DFT results

LAK on r²SCAN geometries run on InGaZnO4 (amorphous, low density, 4.75 g/cm³), O atom (bonded to 2 In, 1 Ga and 1 Zn; 3.00 Å from the defect) at an O vacancy holding two H (charge 0; as two H on metals; the missing O was bonded to 2 In, 1 Ga and 1 Zn; nearest metals Zn at 2.0 Å, Ga at 2.4 Å, In at 2.5 Å, In at 2.5 Å and Ga at 3.3 Å) (remark: such values missed their lab check; a learned potential made the glass) finished: ¹⁷O NMR quadrupolar coupling parameter C_Q = 2.97 MHz